Computed values

Q: What does PBE+D3(BJ) give for MoTiS3Te (P3m1)?
A: The total magnetic moment per atom is 0.0 Bohr magnetons per atom.

Task: estimate the DFT (PBE) result for BiPbMnBa (Imm2, No. 44).
Answer: V/N 33 Å³ per atom

Task: estimate the DFT (PBEsol) result for SnIn (P63/mmc, No. 194) (+0.5% (11-20) biaxial strain).
Answer: a 4.406 Å, unit cell dimension c 6.756 Å, D_calc 6.873 g/cm³, average nearest-neighbor distance ⟨dNN⟩ 3.046 Å, minimum distance from Sn to its nearest neighbors 3.046 Å and distance from Sn to its farthest first-shell neighbor 3.047 Å

Task: estimate the DFT-LDA result for Al4Ni2CoRu (R-3m, No. 166) (+1.6% (0001) biaxial strain, out-of-plane dimension fixed).
Answer: computed electronic band gap 0.0 eV

Q: What does r2SCAN meta-GGA give for Zr2CN (C2/m) (+3.6% biaxial strain in the (001) plane, other dimensions held)?
A: The average DOS within approximately ±0.2 eV of the Fermi level is 0.263 states/eV per atom, the E_strained − E_unstrained is 55.75 meV per atom and the average in-plane stress (tensile positive) is 18.18 GPa.

Q: What does DFT (PBEsol) give for Ti2SrSnO6 (P4mm, No. 99)?
A: The D_calc is 5.464 g/cm³, the average nearest-neighbor distance ⟨dNN⟩ is 2.013 Å, the a is 3.873 Å and the average nearest-neighbor distance at the 12-coordinate Sn site is 2.799 Å.

Task: estimate the DFT (PBEsol) result for ordered NbWSe2.5Te1.5 (P3m1, No. 156) (+1% (0001) biaxial strain, out-of-plane dimension fixed).
Answer: average DOS within approximately ±0.4 eV of the Fermi level 0.413 states/eV per atom

Q: What does SevenNet-0 (machine-learned potential) give for Hf3Zr2N5 (R-3m)?
A: The lowest zone-center optical phonon frequency (negative if imaginary) is 66.55 cm^-1.